- cubic ZnPtRhSc (F-43m, no. 216): DFT (LDA) formation enthalpy -0.89 eV/atom
- MgZn3O4 (P-4m2): DFT-r2SCAN formation enthalpy -1.97 eV/atom
- tetragonal Al4PAs2Sb (I-42m, no. 121): WC formation enthalpy -0.41 eV/atom
- hexagonal NbTi5 (P-62m, no. 189): DFT-HSE06 (remark: doubtful: it includes the strain energy of another functional's geometry) formation enthalpy 0.07 eV/atom
- ZnZr3N4 (I4/mmm): DFT-PBEsol formation enthalpy -1.44 eV/atom
- monoclinic BeMgCd4S2Se4 (Cm, no. 8): DFT-HSE06 formation enthalpy -0.88 eV/atom
- orthorhombic GaTi2B3 (Imm2, no. 44): AM05 (remark: doubtful: it includes the strain energy of another functional's geometry) formation enthalpy -0.63 eV/atom
- Ca2Y2AgAuSe2Te4 (Amm2): DFT-HSE06 (remark: doubtful: it includes the strain energy of another functional's geometry) formation enthalpy -1.41 eV/atom
- trigonal Os2SrO6 (P-31m, no. 162): BEEF-vdW formation enthalpy -1.48 eV/atom
- rhombohedral CaMgS2 (R-3m, no. 166): MACE-MPA-0 (machine-learned potential) formation enthalpy -1.78 eV/atom
- rhombohedral TlRbS (R3m, no. 160): AM05 (remark: doubtful: it includes the strain energy of another functional's geometry) formation enthalpy -0.65 eV/atom
- K2BaMoWO8 (R3m): TPSS (remark: doubtful: it includes the strain energy of another functional's geometry) formation enthalpy -2.31 eV/atom